r²SCAN gives Nb4C3O2 (Cm) a net magnetization of 0.00 Bohr magnetons per atom.
r2SCAN+rVV10 predicts that CuHgZn (Imma) has a net magnetization of 0.00 Bohr magnetons per atom.